- tetragonal Sr2ZnMoO6 in I4/m, Zn-on-Sr antisite defect: DD-RSH-CAM (+3/+2) thermodynamic transition level above the valence band edge 1.92 eV, (+3/+2) thermodynamic transition level below the conduction band edge 2.78 eV, (+2/0) thermodynamic transition level above the valence band edge 2.20 eV, (+2/0) thermodynamic transition level below the conduction band edge 2.50 eV, (0/-1) thermodynamic transition level above the valence band edge 3.90 eV, (0/-1) thermodynamic transition level below the conduction band edge 0.80 eV
- CuAu-I In0.5Al0.5As, Al vacancy: HSE06 (+3/+1) thermodynamic transition level above the valence band edge 0.11 eV, (+3/+1) thermodynamic transition level below the conduction band edge 1.42 eV, (+1/-2) thermodynamic transition level above the valence band edge 0.88 eV, (+1/-2) thermodynamic transition level below the conduction band edge 0.65 eV, (-2/-3) thermodynamic transition level above the valence band edge 1.01 eV, (-2/-3) thermodynamic transition level below the conduction band edge 0.52 eV
- rhombohedral aluminum carbide, C vacancy, 6c site (0, 0, 0.22): DD-RSH-CAM (remark: further charges may be stable) (+2/+1) thermodynamic transition level above the valence band edge 1.64 eV, (+2/+1) thermodynamic transition level below the conduction band edge 0.68 eV, (+1/0) thermodynamic transition level above the valence band edge 1.92 eV, (+1/0) thermodynamic transition level below the conduction band edge 0.40 eV
- bixbyite indium oxide in Ia-3, Ta interstitial defect: DD-RSH-CAM (+5/+4) thermodynamic transition level above the valence band edge 2.91 eV, (+5/+4) thermodynamic transition level below the conduction band edge 0.78 eV
- h-boron nitride, H-H pair (H(i)–H(i)): r2SCAN (remark: H_i–H_i(+2) is lower with its parts further apart) (+2/0) thermodynamic transition level above the valence band edge 0.45 eV
- monoclinic dysprosium iodate (Dy(IO3)3) in P21/c, O interstitial: HSE06 (remark: 4f levels left out) (0/-2) thermodynamic transition level above the valence band edge 2.69 eV, (0/-2) thermodynamic transition level below the conduction band edge 2.21 eV
- 1T-tin disulfide, S vacancy: DD-RSH-CAM (remark: further charges may be stable) (+2/+1) thermodynamic transition level above the valence band edge 1.51 eV, (+2/+1) thermodynamic transition level below the conduction band edge 1.18 eV, (+1/0) thermodynamic transition level above the valence band edge 1.54 eV, (+1/0) thermodynamic transition level below the conduction band edge 1.15 eV
- tetragonal BeCdSn2As4 in I-4, O at the As position: r²SCAN+rVV10 with HSE06 band edges (+1/0) thermodynamic transition level above the valence band edge 0.00 eV, (+1/0) thermodynamic transition level below the conduction band edge 0.83 eV, (0/-1) thermodynamic transition level above the valence band edge 0.20 eV, (0/-1) thermodynamic transition level below the conduction band edge 0.64 eV
- tetragonal BiAl2Se4 in P4/nnc, H interstitial defect: r²SCAN+rVV10 with HSE06 band edges (+1/-1) thermodynamic transition level above the valence band edge 1.93 eV, (+1/-1) thermodynamic transition level below the conduction band edge 1.09 eV
- Ca3WO6 in P21/c, N on O's site, site 4e at 0.26 0.73 0.43: r²SCAN with HSE06 band edges (+3/+2) thermodynamic transition level above the valence band edge 1.78 eV, (+3/+2) thermodynamic transition level below the conduction band edge 2.90 eV
- monoclinic benzenesulfonamide (C6H7NO2S) in Pc, H vacancy, crystallographic site 2a located at 0.93, 0.14, 0.53: r²SCAN+rVV10 with HSE06 band edges (+1/0) thermodynamic transition level above the valence band edge 0.09 eV, (+1/0) thermodynamic transition level below the conduction band edge 4.83 eV, (0/-1) thermodynamic transition level above the valence band edge 3.59 eV, (0/-1) thermodynamic transition level below the conduction band edge 1.33 eV
- 4H-silicon carbide in P63mc, Ga-Cl pair (Ga(Si)–Cl(C)): HSE06 (+2/+1) thermodynamic transition level above the valence band edge 2.23 eV, (+2/+1) thermodynamic transition level below the conduction band edge 0.91 eV, (+1/0) thermodynamic transition level above the valence band edge 2.50 eV, (+1/0) thermodynamic transition level below the conduction band edge 0.64 eV, (0/-1) thermodynamic transition level above the valence band edge 3.00 eV, (0/-1) thermodynamic transition level below the conduction band edge 0.14 eV
- Cu2ZnGeTe4 in I-4, N on Te's site: HSE06 (0/-1) thermodynamic transition level above the valence band edge 0.02 eV, (0/-1) thermodynamic transition level below the conduction band edge 0.53 eV
- monoclinic TaVO5 in P21/c, O interstitial: HSE06 (+2/+1) thermodynamic transition level above the valence band edge 0.71 eV, (+2/+1) thermodynamic transition level below the conduction band edge 2.89 eV, (+1/0) thermodynamic transition level above the valence band edge 1.77 eV, (+1/0) thermodynamic transition level below the conduction band edge 1.83 eV, (0/-2) thermodynamic transition level above the valence band edge 2.12 eV, (0/-2) thermodynamic transition level below the conduction band edge 1.49 eV
- tetragonal BeCdSi2P4 in I-4, Si-on-Be antisite defect: r²SCAN with HSE06 band edges (remark: further charges may be stable) (+2/+1) thermodynamic transition level above the valence band edge 1.22 eV, (+2/+1) thermodynamic transition level below the conduction band edge 0.84 eV, (+1/0) thermodynamic transition level above the valence band edge 1.68 eV, (+1/0) thermodynamic transition level below the conduction band edge 0.38 eV
- SrLaSbTe in R3m, Y on Sr's site: HSE06 (+1/0) thermodynamic transition level above the valence band edge 0.90 eV, (+1/0) thermodynamic transition level below the conduction band edge 0.01 eV